DFT results

Q: What does LDA give for CO2 (space group Pbcn) (remark: doubtful: it includes the strain energy of another functional's geometry)?
A: The energy relative to the Pa-3 phase is 14.91 meV/atom.

Task: estimate the r2SCAN-L result for fluorite-type silica.
Answer: energy relative to the Pa-3 phase 766.9 meV/atom

Task: estimate the r2SCAN+D3(BJ) result for phosphorus (space group No. 221).
Answer: energy relative to the Pa-3 phase -817.1 meV/atom

Q: What does MACE-MPA-0 (machine-learned potential) give for hcp gallium?
A: The energy relative to the Pa-3 phase is -11.46 meV/atom.

Task: estimate the rSCAN result for carbon ditelluride (space group No. 60) (remark: doubtful: it includes the strain energy of another functional's geometry).
Answer: energy relative to the Pa-3 phase 5.73 meV/atom